Simulation summary

Ta2SnSe4 (Imm2), (100) surface, 5.1 Å film | vdW-DF2 | vacuum work function: 4.75 eV
Y3Co2Ni (P4/mmm), (110) surface, 9.4 Å film | HSE12s (remark: doubtful) | vacuum work function: 3.17 eV
Al3NbPd2 (P4/mmm), (101) surface, slab thickness = 11.3 Å | DFT (LDA) | vacuum work function: 4.47 eV
LaMgNi2P2 (P-3m1), (11-20) surface, slab thickness = 4.0 Å | DFT (LDA) | vacuum work function: 3.74 eV